{"formula": "Ba2SnGeF8", "sg": "P4mm", "xc": "r2SCAN+SOC", "hole mass (harmonic mean over directions) [m_e]": 2.968}